At the rev-vdW-DF2 level, RuCl2(CO)3 adsorbed on Ru(0001) precovered with 12.6 Si per nm² (1.59 nm² cell) (remark: the surface itself rearranges; an adsorbed state may be short-lived; it may split as it lands; the layer has a lower arrangement that the search missed; the search may have missed a lower arrangement of the layer) shows a d_min(Ru–Si), adsorbate Ru to surface Si of 2.54 Å, a d_min(C–Si), adsorbate C to surface Si of 2.02 Å, a d_min(Cl–Si), adsorbate Cl to surface Si of 2.15 Å, a longest Ru-C bond length in the adsorbate of 1.98 Å, a longest C-O bond length in the adsorbate of 1.19 Å and a longest Ru-Cl bond length in the adsorbate of 2.74 Å.